alpha-quartz SiO2 (P3221), vacancy of Si next to interstitial H, charge -2, spin 1/2, about C1 symmetry, nucleus: O with 1 H at 1.40 Å and 1 Si at 1.55 Å, 2.77 Å from the atom with the most spin | PBEsol on HSE06 geometries | isotropic part of the ¹⁷O hyperfine tensor: -6.11 MHz | oxygen-17 anisotropic hyperfine constant b, defined by A∥ = a + 2b: -7.66 MHz | quadrupolar coupling constant χ of oxygen-17: -2.43 MHz | ∫(ρ↑ − ρ↓) dV over the atom's Voronoi cell: 0.048 electrons
m-hafnia, hydrogen interstitial neighboring the hydrogen interstitial, charge -1, spin 1/2, about Ci symmetry, nucleus: O with 4 Hf at 2.13 to 2.24 Å, 4.08 Å from the atom with the most spin, mean of 2 alike | PBEsol on HSE06 geometries (remark: this charge is never the stable one) | isotropic part of the ¹⁷O hyperfine tensor: -2.73 MHz | oxygen-17 anisotropic hyperfine constant b, defined by A∥ = a + 2b: -0.78 MHz | quadrupolar coupling constant χ of oxygen-17: -0.60 MHz | ∫(ρ↑ − ρ↓) dV over the atom's Voronoi cell: 0.008 electrons